Computed values

At the r²SCAN-D4//ωB97X-D3(BJ) level, the gas-phase dissociative ionization e⁻ + n-C6H14 → nPr⁺ (rearranged) + nPr + 2 e⁻ (parent molecule: hexane) shows a thermochemical threshold E_th(0 K) of 10.57 eV.

According to r²SCAN-D4//ωB97X-D3(BJ), the gas-phase dissociative ionization e⁻ + InMe(NMe3) → In(NMe3) + CH3⁺ + 2 e⁻ (remark: not checked against measurements) has a thermochemical threshold E_th(0 K) of 12.24 eV.

At the r²SCAN-D4//ωB97X-D3(BJ) level, the gas-phase ion-pair formation e⁻ + SeCl(NHMe) → Se(NHMe)⁺ + Cl⁻ + e⁻ (remark: not checked against measurements) shows a thermochemical threshold E_th(0 K) of 7.16 eV.

According to ωB97M-V//ωB97X-D3(BJ), gas-phase negative ion formation via e⁻ + WCl5(SH) → WCl4(SH) + Cl⁻ (remark: not checked against measurements; far from the other functionals) has a thermochemical threshold E_th(0 K) of -2.01 eV.

At the PBE0-D3(BJ)//ωB97X-D3(BJ) level, the formation of the TaCl2I⁺/Cl⁻ ion pair in electron collisions with free TaCl3I molecules (remark: not checked against measurements) shows a thermochemical threshold E_th(0 K) of 8.25 eV.

At the B2GP-PLYP-D3(BJ)//ωB97X-D3(BJ) level, the gas-phase dissociative ionization e⁻ + SiF(NCO) → Si(NCO) + F⁺ + 2 e⁻ (remark: not checked against measurements) shows a thermochemical threshold E_th(0 K) of 23.65 eV.

At the PBE0-D3(BJ)//ωB97X-D3(BJ) level, the gas-phase dissociative electron attachment e⁻ + Ru(C2Me2)(CO)4 → Ru(C2Me2)(CO)3⁻ + CO (C2Me2: 2-butyne) (remark: not checked against measurements) shows a thermochemical threshold E_th(0 K) of -0.34 eV.

According to B2GP-PLYP-D3(BJ)//ωB97X-D3(BJ), the gas-phase dissociative ionization e⁻ + TiOI2 → TiI2⁺ + O + 2 e⁻ (remark: not checked against measurements) has a thermochemical threshold E_th(0 K) of 14.59 eV.

According to B2GP-PLYP-D3(BJ)//ωB97X-D3(BJ), e + TiCl(NH2) → Cl + Ti(NH2)+ + 2e (dissociative ionization, gas phase) (remark: not checked against measurements) has a thermochemical threshold E_th(0 K) of 11.32 eV.

According to ωB97M-V//ωB97X-D3(BJ), the gas-phase ion-pair formation e⁻ + Bi(NH2)2 → Bi(NH2)⁺ + NH2⁻ + e⁻ (remark: not checked against measurements) has a thermochemical threshold E_th(0 K) of 8.63 eV.

At the ωB97M-V//ωB97X-D3(BJ) level, the gas-phase dissociative electron attachment e⁻ + SnF4(SMe2) → SnF3(SMe2) + F⁻ (remark: not checked against measurements) shows a thermochemical threshold E_th(0 K) of 1.34 eV.

According to PBE0-D3(BJ)//ωB97X-D3(BJ), the gas-phase dissociative electron attachment e⁻ + SiCl3(StBu) → SiCl3 + StBu⁻ (remark: not checked against measurements) has a thermochemical threshold E_th(0 K) of 1.71 eV.

At the ωB97M-V//ωB97X-D3(BJ) level, dissociative ionization of gaseous IrF2Cl into IrF2 + Cl⁺ + 2 e⁻ by electron impact (remark: not checked against measurements) shows a thermochemical threshold E_th(0 K) of 15.38 eV.

At the r²SCAN-D4//ωB97X-D3(BJ) level, the gas-phase dissociative electron attachment e⁻ + GeCl(OEt) → GeCl + OEt⁻ (remark: not checked against measurements) shows a thermochemical threshold E_th(0 K) of 2.26 eV.

According to B2GP-PLYP-D3(BJ)//ωB97X-D3(BJ), the gas-phase dissociative ionization e⁻ + CMe2 → CMe⁺ + CH3 + 2 e⁻ (remark: not checked against measurements; a ground state's spin is unsure) has a thermochemical threshold E_th(0 K) of 11.93 eV.

At the ωB97M-V//ωB97X-D3(BJ) level, the gas-phase dissociative ionization e⁻ + ZrCl4(NCMe) → ZrCl3(NCMe)⁺ + Cl + 2 e⁻ (NCMe: acetonitrile) (remark: not checked against measurements) shows a thermochemical threshold E_th(0 K) of 10.56 eV.